r²SCAN+U run on NiTiMoO6 (nickel titanium molybdenum oxide) (P42nm) finished: m*_DOS (electrons) = 3.0 m0, effective DOS N_c (T = 300 K) = 1.3e+20 per cm³, energy difference from the first conduction band to the next with the same spin = 0.03 eV, hole effective mass m_h* = 2.3 m0, hole DOS mass m_dh = 2.1 m0, N_v at 300 K = 7.9e+19 per cm³
r²SCAN+rVV10 run on C9H12O4 (P-1) finished: m*_DOS (electrons) = 5.5 m0, effective DOS N_c (T = 300 K) = 3.2e+20 per cm³, energy difference between the first and second conduction bands = 0.14 eV, hole effective mass m_h* = 5.5 m0, hole DOS mass m_dh = 6.3 m0, N_v at 300 K = 4e+20 per cm³
r²SCAN+U run on LaCoF7 (lanthanum cobalt fluoride) (P21/c) finished: m*_DOS (electrons) = 29 m0, effective DOS N_c (T = 300 K) = 3.9e+21 per cm³, energy difference from the first conduction band to the next with the same spin = 0.00 eV, hole effective mass m_h* = 21 m0, hole DOS mass m_dh = 12 m0, N_v at 300 K = 1e+21 per cm³
r²SCAN+rVV10 run on Fr2LiBr3 (Cmcm) finished: m*_DOS (electrons) = 0.32 m0, effective DOS N_c (T = 300 K) = 4.6e+18 per cm³, energy difference between the first and second conduction bands = 0.81 eV, hole effective mass m_h* = 2.5 m0, hole DOS mass m_dh = 3.8 m0, N_v at 300 K = 1.9e+20 per cm³
r²SCAN+rVV10 run on Sr2PuCl8 (strontium plutonium chloride) (C2/m) finished: m*_DOS (electrons) = 13 m0, effective DOS N_c (T = 300 K) = 1.2e+21 per cm³, energy difference from the first conduction band to the next with the same spin = 0.34 eV, opposite-spin CB edge relative to the overall CB minimum = 1.01 eV, hole effective mass m_h* = 2.4 m0, hole DOS mass m_dh = 1.7 m0
r²SCAN+rVV10 run on C18H17ClO2S (P-1) finished: m*_DOS (electrons) = 15 m0, effective DOS N_c (T = 300 K) = 1.5e+21 per cm³, energy difference between the first and second conduction bands = 0.00 eV, hole effective mass m_h* = 13 m0, hole DOS mass m_dh = 10 m0, N_v at 300 K = 8.4e+20 per cm³
r²SCAN+rVV10 run on NaSr2InBr6 (sodium strontium indium bromide) (R3) finished: m*_DOS (electrons) = 0.96 m0, effective DOS N_c (T = 300 K) = 2.4e+19 per cm³, energy difference between the first and second conduction bands = 1.04 eV, hole effective mass m_h* = 5.0 m0, hole DOS mass m_dh = 7.0 m0, N_v at 300 K = 4.6e+20 per cm³
r²SCAN+rVV10 run on MgIn2Te4 (magnesium indium telluride) (P-42m) finished: m*_DOS (electrons) = 0.17 m0, effective DOS N_c (T = 300 K) = 1.8e+18 per cm³, energy difference between the first and second conduction bands = 0.00 eV, hole effective mass m_h* = 0.77 m0, hole DOS mass m_dh = 2.1 m0, N_v at 300 K = 7.5e+19 per cm³
r²SCAN+rVV10 run on BaCaMgP2 (barium calcium magnesium phosphide) (Cmc21) finished: m*_DOS (electrons) = 0.49 m0, effective DOS N_c (T = 300 K) = 8.6e+18 per cm³, energy difference between the first and second conduction bands = 1.29 eV, hole effective mass m_h* = 0.55 m0, hole DOS mass m_dh = 0.70 m0, N_v at 300 K = 1.5e+19 per cm³
r²SCAN+rVV10 run on Cs2Pb2NpS6 (C2/m) finished: m*_DOS (electrons) = 8.6 m0, effective DOS N_c (T = 300 K) = 6.3e+20 per cm³, energy difference from the first conduction band to the next with the same spin = 0.01 eV, hole effective mass m_h* = 1.2 m0, hole DOS mass m_dh = 1.8 m0, N_v at 300 K = 5.8e+19 per cm³
r²SCAN+U run on CoMnPa2O8 (cobalt manganese protactinium oxide) (I-4) finished: m*_DOS (electrons) = 4.4 m0, effective DOS N_c (T = 300 K) = 2.4e+20 per cm³, energy difference from the first conduction band to the next with the same spin = 0.11 eV, opposite-spin CB edge relative to the overall CB minimum = 1.79 eV, hole effective mass m_h* = 2.3 m0, hole DOS mass m_dh = 2.0 m0
r²SCAN+rVV10 run on C8H14N2O5 (Cc) finished: m*_DOS (electrons) = 8.5 m0, effective DOS N_c (T = 300 K) = 6.3e+20 per cm³, energy difference between the first and second conduction bands = 0.00 eV, hole effective mass m_h* = 3.4 m0, hole DOS mass m_dh = 4.5 m0, N_v at 300 K = 2.4e+20 per cm³